{"compound": "ScCuSrSeS2", "space_group": "No. 63", "method": "r2SCAN", "band centre from the valence band top (filled shells, S 3p) [eV]": -3.16}
{"compound": "Be2CuPt3", "space_group": "No. 123", "method": "r2SCAN", "plasma frequency [eV]": 6.40, "rms Fermi velocity [×10⁵ m/s]": 8.66, "resistivity times mean free path [×10⁻¹⁶ Ω m²]": 11.5, "lowest plasma frequency [eV]": 6.38, "highest plasma frequency [eV]": 6.41, "resistivity times mean free path along best axis [×10⁻¹⁶ Ω m²]": 10.5}
{"compound": "Cd4RbAs2P", "space_group": "No. 166", "method": "r2SCAN+rVV10", "colour CIELAB (L*)": 63, "colour CIELAB (a*)": 4, "colour CIELAB (b*)": -7, "colour CIELAB (C*)": 8}
{"compound": "NpCa2O5", "space_group": "No. 15", "system": "Mössbauer signal from 237Np nuclei", "method": "r2SCAN", "isomer shift against NpAl2 (Np) [mm/s]": -61}
{"compound": "C2H9N4O5P", "space_group": "No. 2", "method": "r2SCAN+rVV10", "energy above hull [meV/atom]": 25, "cohesive energy [eV/atom]": 4.41, "density [g/cm³]": 1.72}
{"compound": "Ni4La2Ge3Sb", "space_group": "No. 115", "method": "r2SCAN", "plasma frequency [eV]": 3.97, "rms Fermi velocity [×10⁵ m/s]": 4.30, "resistivity times mean free path [×10⁻¹⁶ Ω m²]": 14.0, "lowest plasma frequency [eV]": 2.84, "highest plasma frequency [eV]": 4.44, "resistivity times mean free path along best axis [×10⁻¹⁶ Ω m²]": 11.4}
{"compound": "ZnRhNiV", "space_group": "No. 99", "method": "r2SCAN", "Curie temperature [K]": 424, "mean field temperature [K]": 603, "Curie Weiss temperature [K]": 603, "magnon bandwidth [meV]": 248}
{"compound": "LiAg2Br3", "space_group": "Cc", "method": "r2SCAN+rVV10 shifted to the HSE06 gap", "refractive index at 589 nm (at 9° from a)": 1.91, "refractive index at 589 nm (nearly perpendicular to the ab plane)": 1.93, "refractive index at 589 nm (along b)": 1.93}